Simulation summary

1. 4H-SiC(000-1) surface with every top-layer C capped by one H, after 1.0 H per nm² are exchanged for Br, reaction H(surface) + 1/2 Br2(g) → Br(surface) + 1/2 H2(g), 0.98 nm² cell: rev-vdW-DF2//r²SCAN+rVV10 (remark: r2SCAN+rVV10 missed its lab check on metals; on the hexagonally stacked one of this polytype's two terraces) mean ΔE_rxn from zero up to this coverage -0.05 eV
2. bare (110) surface of rutile TiO2, reaction Ti(acnac)2* + Hacnac(g) → Ti(acnac)3* + H* (on O) (acnac = 4-iminopent-2-en-2-olate) at a top Ti atom (originally bonded to 5 O), 1.15 nm² cell: r²SCAN+rVV10 (remark: not checked against measurements; a state may be metastable; crowded by its periodic images; sensitive to the slab's thickness) reaction energy ΔE for taking up the ligand -0.73 eV
3. cubic AlRu (space group No. 221), vacancy-mediated migration of germanium, starting from Ge on Ru's site and a vacancy of Ru, whose lowest pair has Ge moved to Al's site, rich limits set by the pure elements or spontaneous vacancies, ignoring other compounds: optB86b-vdW on r²SCAN geometries (remark: the same calculation in r2SCAN missed its lab check; an upper bound; diffusion in real samples may be far faster) activation energy of diffusion with equilibrium vacancies, Ru-rich 3.43 eV, activation energy of diffusion with equilibrium vacancies, Al-rich 2.17 eV
4. monoclinic HfO2 (space group No. 14), calcium replacing hafnium complexed with carbon replacing oxygen (Ca_{Hf}–C_{O}), charge 0, spin 1, on the O site with 3 Hf at a mean 2.08 Å, about C1 symmetry, nucleus: Hf with 6 O at 2.10 to 2.17 Å and 1 C at 2.34 Å, 2.34 Å from the atom with the most spin: r²SCAN on HSE06 geometries (remark: the isotropic part lacks core polarization) isotropic hyperfine coupling constant of ¹⁷⁷Hf 48.8 MHz, axial part (A∥ − A_iso)/2 of the ¹⁷⁷Hf hyperfine tensor 4.88 MHz
5. formation of OsO3(NH2NH)(OH) from OsO4 and N2H4 via gas-phase addition: ωB97X-D3(BJ) net charge on the Os atom in reactant 1 by Hirshfeld partitioning 0.97 e, length of the reacting H–N bond in the second reactant 1.02 Å, Mayer bond order of the second reactant's reacting hydrogen–nitrogen bond 0.99
6. a-In-Zn-O (cation ratio In:Zn = 1:5), In atom (bonded to 4 O; to 5 O without the defect; 2.57 Å from the defect) at an O vacancy (charge 0; the missing O was bonded to 1 In and 3 Zn; nearest metals Zn at 1.7 Å, Zn at 1.9 Å, Zn at 2.0 Å, In at 2.6 Å and Zn at 3.1 Å): r2SCAN (remark: such values missed their lab check, which had only other elements; a learned potential made the glass; it may ionize in a larger cell) ¹¹⁵In nuclear quadrupole coupling constant (C_Q) 320 MHz, electric field gradient asymmetry parameter 0.61
7. N(CH3)2 adsorbed on Al-terminated γ-TiAl(110) precovered with 17.5 Al per nm², 1.37 nm² cell: optB88-vdW//rev-vdW-DF2 (remark: the same calculation in rev-vdW-DF2 missed its lab check on clean surfaces) formation energy referenced to gas-phase CH4, NH3 and H2 0.39 eV, adsorption energy difference from the bare surface (positive if weaker) -0.42 eV
8. (010)-oriented β-Ga2O3 with a hydroxylated surface (terminal OH: 5.8 × 10¹⁴ cm⁻², bridging OH: 5.8 × 10¹⁴ cm⁻²), Ga atom (in CH4GaO; bonded to O and C, and to 2 O of the surface) of the adsorbed product of the step O-GaMe2* + H2O → O-GaMe(OH)* + CH4 (earlier: GaMe3 binds at O-H and loses Me as CH4), coverage 0.73 per nm²: HSE06 ΔSCF on r²SCAN+rVV10 geometries (remark: not checked against measurements; the product may have lower forms) Ga 2p3/2 XPS chemical shift vs. Ga bonded to 3 C in gas-phase TMGa -0.08 eV
9. monoclinic GaInO4Zn (space group No. 10), zinc vacancy defect complexed with aluminum replacing gallium (Vac_{Zn}–Al_{Ga}), with its cations ordered, net spin 0 μB at charge 0 and 1 μB at charge -1, in a metastable form at charge 0: DD-r²SCAN (remark: one charge is never the lowest (negative U); may be a broken-symmetry spin state) ΔQ (0/-1) 5.34 amu^½ Å, largest single-atom relaxation between charge states 0 and -1 0.30 Å
10. slab model of the orthorhombic Pca21 Hf0.5Zr0.5O2 (100) surface (free-standing, 6 cation layers), polar axis c, Hf and Zr in alternate planes, with 2 NH3 taken up on each face per 26 Å² cell: r²SCAN+rVV10 (remark: not checked against measurements; the lowest empty level may be a vacuum state; sensitive to the arrangement of H; the k-mesh can miss a band edge) EA (negative polar face) 0.79 eV, theoretical band gap (counting any surface states) 3.71 eV
11. a-Ga-Zn-O (cation ratio Ga:Zn = 2:1), Zn atom (bonded to 5 O; 2.70 Å from the defect) at interstitial H (charge -1; as a hydroxyl; nearest metals Ga at 2.3 Å, Zn at 2.4 Å, Ga at 2.5 Å, Ga at 2.5 Å and Zn at 2.7 Å): r2SCAN (remark: not checked against measurements; a learned potential made the glass; metals trap two of the electrons; includes a lasting rearrangement of the glass; without the cell's charged background, about 0.2 eV higher per unit of positive charge; with the core hole its sign may differ) initial-state chemical shift of the Zn 1s binding energy from its mean in the defect-free film 0.11 eV, Zn 1s binding energy shift in the initial-state approximation, relative to the same atom without the defect 0.78 eV
12. bare Si(001)-2×1, band of the rock of SiH3 bonded to Ge (2 modes per cell) at the reacting site after the step SiH4(g) → SiH3* + H* (at neighbouring atoms of two dimers in one row (bare Ge and bare Ge)), 2.4 nm² cell: rev-vdW-DF2 (remark: not checked against measurements; the product may have lower forms) IR intensity per cell from the dynamic dipole normal to the surface 0.6 km/mol